Calculated properties

rev-vdW-DF2 predicts that SiI3N(CH3)2 on Si/Ti-terminated Ti5Si3(0001) (remark: the program warned about an electronic state) has a shortest N–Ti bond length between adsorbate and surface of 2.42 Å, a shortest I–Ti bond length between adsorbate and surface of 2.85 Å, a C–N bond length in the adsorbate of 1.50 Å, a N–Si bond length in the adsorbate of 1.81 Å and a max. Si-I bond length (adsorbate) of 2.51 Å.